[optB88-vdW//rev-vdW-DF2] C–C scission step star-C4* → CCC* + C* on the Si-terminated (110) facet of Mo3Si, star-C4: three bare carbon atoms around a fourth (remark: not checked against measurements; the surface itself rearranges): ΔrE for separately adsorbed species = -0.37 eV